DFT results

- BaMg2 in P63/mmc: r²SCAN unscreened intraband plasma energy 2.92 eV, unscreened plasma energy (minimum over polarisation directions) 1.96 eV, energy of the lowest plasmon mode 8.78 eV, localized surface plasmon resonance quality factor −ε$_{1}$/ε$_{2}$ at 633 nm 1.0, solar absorptance of an opaque sample 32 %, visible light transmittance of a 10 nm film 39 %
- Ta$_{5}$Nb$_{5}$Ir$_{2}$ in C2/m: r²SCAN unscreened intraband plasma energy 4.29 eV, unscreened plasma energy (minimum over polarisation directions) 4.13 eV, energy of the lowest plasmon mode 22.72 eV, localized surface plasmon resonance quality factor −ε$_{1}$/ε$_{2}$ at 633 nm 0.30, solar absorptance of an opaque sample 33 %, visible light transmittance of a 10 nm film 17 %